gaseous BHCl, name: chlorohydridoboron | CCSD(T)//ωB97X-D3(BJ) | adiabatic ionization potential: 7.54 eV